Simulation summary

With DD-PBE0 on HSE06 geometries, we obtain for Cu on a lattice site in diamond (C) (charge -1, spin 1, about C2v symmetry, nucleus: C with 4 C at 1.54 to 1.56 Å, 2.86 Å from the atom with the most spin, mean of 2 alike) a ¹³C isotropic hyperfine parameter a_iso of 5.21 MHz, a ¹³C anisotropic hyperfine parameter b (A∥ = a + 2b) of 0.62 MHz and a net spin within the atom's Voronoi cell of 0.009 electrons.

Calculations on BCl3 on an a-InGaZnO4 surface with an OH density of 6.9 nm⁻² (coverage 0.86 per nm², intact) with RPBE-D3//r2SCAN+rVV10 (remark: not checked against measurements; one small patch, and a learned potential made the glass; the surface is metastable, as it has a lower form; a bond of the surface opens) yield an E_ads (negative for stable adsorption) of -1.89 eV.

With DD-PBE0 on r2SCAN geometries, we obtain for interstitial Y in organosilicate glass (SiCOH) with a CH3/Si ratio of 2/3 (charge +2, Fermi level at mid-gap, mean over cells' lowest sites) (remark: not checked against measurements; the glass is a bond-switching model) a solution energy referenced to the isolated Y atom of -4.15 eV.

With RPBE//rev-vdW-DF2, we obtain for the reaction Ru(CO)3* → Ru(CO)2* + CO* on Ru(10-15) an Ea from the adsorbed reactant of 0.01 eV.

Calculations on the reaction CH3N(CH)CH2* + O* → CH3N(CH)CH* + OH* on Mo(110) with optB88-vdW//rev-vdW-DF2 (remark: the same calculation in rev-vdW-DF2 missed its lab check) yield an E_act vs. separately adsorbed reactants of 1.50 eV.

Calculations on Ru2Si (Pnma) (0.2 at.% excess Si) with PBEsol + dilute-defect thermodynamics (remark: the same calculation in r2SCAN missed its lab check on diffusion in compounds; a lower path may exist) yield an effective activation energy for diffusion along c via the Ru antisite-vacancy pair at 300 °C (formation + migration) of 8.90 eV, an effective activation energy for diffusion along c via the Si antisite-vacancy pair at 300 °C (formation + migration) of 2.69 eV, an effective Ea of diffusion by the divacancy mechanism at 300 °C, c direction, sum of formation and migration energies of 6.17 eV and a c-axis effective activation energy for diffusion mediated by Si interstitials at 300 °C, E_f + Em of 3.34 eV.

Calculations on Mg on Si's site next to interstitial H in α-quartz SiO2 (P3221) (net spin 0 μB at charge +1 and 1 μB at charge 0, in a metastable form at charge 0) with DD-r2SCAN (remark: it has rearranged away from the named sites; a lower electronic state was found; one vibration describes it poorly; such barriers missed their lab check, and real ones can be far lower) yield an Eb (Marcus), electron capture, q = +1 of 0.36 eV, a classical hole trapping barrier from configuration-coordinate potential energy curves, defect charge 0 before capture of 0.28 eV and a Marcus barrier for valence-band hole capture by the 0 charge state of 0.17 eV.

With r2SCAN on HSE06 geometries, we obtain for an O vacancy defect in A-La2O3 (charge -2, spin 1, on the O site with 4 La at a mean 2.39 Å, about C3v symmetry, nucleus: La with 7 O at 2.36 to 2.78 Å, 5.43 Å from the atom with the most spin, mean of 3 alike) (remark: hardly checked against measurements for such a metal; the orbital term is left out, and may be large; the isotropic part lacks core polarization) a ¹³⁹La isotropic hyperfine coupling constant of -8.82 MHz and an anisotropic ¹³⁹La hyperfine coupling constant b (A∥ = a + 2b) of 1.13 MHz.